Calculated properties

According to PBEsol, Y$_5$CuAgBi (Fmmm) has a mass density of 6.66 g cm⁻³, a decomposition energy (negative if stable) of 8 meV per atom and a total density of states (TDOS) at E$_F$ of 0.93 per eV per atom.